Calculated properties

Random substitution of molybdenum by rhenium in cubic Mo (space group Im3̄m, #229) (6.0 for every 100 atomic sites of the perfect crystal) was studied in r2SCAN on PBEsol geometries, where its rough proportion of the projected density of states (PDOS) at the Fermi energy due to molybdenum equals 93 % and its rough proportion of the projected density of states (PDOS) at the Fermi energy due to rhenium equals 7 %. amorphous Co65Mo35 (melt-quenched, begun with parallel moments) was studied in PBEsol (remark: a learned potential made the glass), where its approx. PDOS_Co(E_F)/ΣPDOS(E_F) equals 76 % and its approx. PDOS_Mo(E_F)/ΣPDOS(E_F) equals 24 %. Within r2SCAN on PBEsol geometries, random substitution of copper by zinc in cubic Cu (space group Fm3̄m, #225) (12.0 for every 100 atomic sites of the perfect crystal) is found to have a rough proportion of the projected density of states (PDOS) at the Fermi energy due to copper of 92 % and a rough proportion of the projected density of states (PDOS) at the Fermi energy due to zinc of 8 %. Random substitution of iridium by germanium in cubic Ir (space group Fm3̄m, #225) (12.0 for every 100 atomic sites of the perfect crystal) was studied in r2SCAN on PBEsol geometries, where its rough proportion of the projected density of states (PDOS) at the Fermi energy due to iridium equals 98 % and its rough proportion of the projected density of states (PDOS) at the Fermi energy due to germanium equals 2 %. Random substitution of tantalum by ruthenium in cubic Ta (space group Im3̄m, #229) (6.0 for every 100 atomic sites of the perfect crystal) was studied in r2SCAN on PBEsol geometries, where its rough proportion of the projected density of states (PDOS) at the Fermi energy due to tantalum equals 97 % and its rough proportion of the projected density of states (PDOS) at the Fermi energy due to ruthenium equals 3 %. Within PBEsol, random substitution of aluminum by tantalum in cubic AlNi (space group Pm3̄m, #221) (12% Al-site defects, equivalent to 6.1 in every 100 lattice sites, spins initialized ferromagnetically) is found to have a rough proportion of the projected density of states (PDOS) at the Fermi energy due to nickel of 77 %, a rough proportion of the projected density of states (PDOS) at the Fermi energy due to aluminum of 6 % and a rough proportion of the projected density of states (PDOS) at the Fermi energy due to tantalum of 17 %. Randomly placed Ar atoms on Co sites in CoSi2 (space group Fm-3m) (5.8 per 100 lattice sites, or 17% of the Co sites) was studied in r2SCAN on PBEsol geometries (remark: the lattice partly rebuilt itself on relaxing; a cell changed shape, which a film might not allow), where its rough proportion of the projected density of states (PDOS) at the Fermi energy due to cobalt equals 69 %, its rough proportion of the projected density of states (PDOS) at the Fermi energy due to silicon equals 29 % and its rough proportion of the projected density of states (PDOS) at the Fermi energy due to argon equals 2 %. A random distribution of silicon vacancies in orthorhombic ScSi (space group Cmcm, #63) (12% Si-site defects, equivalent to 6.2 in every 100 lattice sites, spins initialized ferromagnetically) was studied in PBEsol (remark: from only two cells; relaxed without spin), where its rough proportion of the projected density of states (PDOS) at the Fermi energy due to scandium equals 91 % and its rough proportion of the projected density of states (PDOS) at the Fermi energy due to silicon equals 9 %. Within r2SCAN on PBEsol geometries, random substitution of aluminum by silver in cubic Al (space group Fm3̄m, #225) (5.8 for every 100 atomic sites of the perfect crystal) is found to have a rough proportion of the projected density of states (PDOS) at the Fermi energy due to aluminum of 86 % and a rough proportion of the projected density of states (PDOS) at the Fermi energy due to silver of 14 %. Within PBEsol, the amorphous phase of Ni₅Al₃ (quenched melt, initial moments set parallel) (remark: a learned potential made the glass) is found to have an approx. PDOS_Ni(E_F)/ΣPDOS(E_F) of 95 % and an approx. PDOS_Al(E_F)/ΣPDOS(E_F) of 5 %. Within PBEsol, randomly distributed substitutional V on Ni sites in orthorhombic NiSi (space group Pnma, #62) (24% Ni-site defects, equivalent to 12.0 in every 100 lattice sites, spins initialized ferromagnetically) (remark: a cell changed shape, which a film might not allow) is found to have a rough proportion of the projected density of states (PDOS) at the Fermi energy due to nickel of 46 %, a rough proportion of the projected density of states (PDOS) at the Fermi energy due to silicon of 12 % and a rough proportion of the projected density of states (PDOS) at the Fermi energy due to vanadium of 43 %. Random substitution of tungsten by fluorine in cubic W (space group Im3̄m, #229) (3.0 for every 100 atomic sites of the perfect crystal) was studied in r2SCAN on PBEsol geometries (remark: many defects may have changed form on relaxing), where its rough proportion of the projected density of states (PDOS) at the Fermi energy due to tungsten equals 99 % and its rough proportion of the projected density of states (PDOS) at the Fermi energy due to fluorine equals 1 %.